Calculated properties

According to GGA-PBEsol, nitrogen substituting for oxygen (site 3 of 3) in monoclinic silicon dioxide (space group No. 15) (doped with 4.17% nitrogen) has a net μ_spin per cell of 1 μB and a largest atomic spin magnetic moment of 0.529 μB.
According to GGA-PBEsol, a neutral silicon-on-carbon antisite defect (3-fold site) in hexagonal C2 Si1 W1 (space group No. 186) (relative to the pure elements, supercell of 32 atoms) (remark: doubtful: it includes the strain energy of another functional's geometry) has a defect formation enthalpy ΔHf of 2.37 eV.
At the PBE+D3(BJ) level, a neutral Si-on-C antisite in Si2CGe (space group P-4m2) (32-atom cell, from the pure elements) (remark: doubtful: it includes the strain energy of another functional's geometry) shows a defect formation enthalpy ΔHf of -0.40 eV.
According to GGA-PBE, tungsten substituting for tantalum (site 2 of 2) in orthorhombic Ni1 O8 Ta2 Ti1 (space group No. 44) (1 out of 6) has a net μ_spin per cell of 5 μB and a largest atomic spin magnetic moment of 1.435 μB.
According to GGA-PBE, a sheet of HfTaSe4 has a DOS within ~0.4 eV of EF of 0.373 states/eV per atom.
According to GGA-PBE, a (110)-oriented surface of tetragonal Bi1 Na1 (space group No. 123) (film thickness 4.8 Å) has a DOS within ~0.2 eV of EF of 0.311 states/eV per atom.
At the GGA-PBEsol level, a (11-20)-oriented surface of rhombohedral Hg1 S5 Zn4 (space group No. 160) (film thickness 3.8 Å) shows a surface energy of 0.34 J/m^2.
According to MACE-MPA-0 (machine-learned potential), triclinic Al1 In1 N8 Sc2 Y4 (space group No. 1) has an average volume per atom of 13.3 Å³/atom.
Experimentally, undoped TlBr (CsCl type, Pm-3m) has a band gap of 2.7 eV (approximate). According to PBE0@PBE, the neutral hydrogen interstitial in rocksalt thallium(I) bromide (periodic cell with 32 atoms) has a calculated largest Eg near the Fermi energy of 2.817 eV, a calculated highest occupied to lowest unoccupied eigenvalue gap of 2.817 eV, a net μ_spin per cell of 1 μB and a largest atomic spin magnetic moment of 0.225 μB.
At the WC level, a (110)-oriented surface of tetragonal Hf1 N3 Ti2 (space group No. 139) (film thickness 4.3 Å) shows a calculated E_gap of 0.00 eV.
According to r²SCAN, monoclinic Ge5 N8 Si1 (space group No. 6) has a mixing energy relative to Si3N4 and Ge3N4 in the P63/m structure of 10.13 meV atom⁻¹.
At the r²SCAN level, zinc substituting for magnesium in ilmenite-type MgMnO3 (1 out of 8) shows a lattice constant a of 4.932 Å, a c of 13.71 Å, an average nearest-neighbor distance at the 6-coordinate dopant site of 2.119 Å and a relative change in volume per atom of 0.218 %.
At the SevenNet-0 (machine-learned potential) level, a (010)-oriented surface of monoclinic Ni1 Pt3 Si4 (space group No. 11) (film thickness 5.3 Å) shows a surface energy of 0.94 J/m^2.
According to GGA-PBEsol, rhombohedral O4 Sc2 Zn1 (space group No. 160) has a D_calc of 4.413 g/cm³, an avg. NN distance rNN of 2.028 Å, a lattice constant a of 6.227 Å, a c of 14.74 Å and a mean nearest-neighbour (NN) distance of zinc for a coordination number of 4 of 2.068 Å.
According to GGA-PBE, a (0001) film of La (about 9 Å thick, with Y for the outermost La) has a DOS within ~0.2 eV of EF of 2.514 states/eV per atom.
According to PBE+D3, the (100) surface of CdZn4SSe4 (space group Imm2) (8.2 Å film) has a conduction band minimum below the vacuum level of 3.85 eV.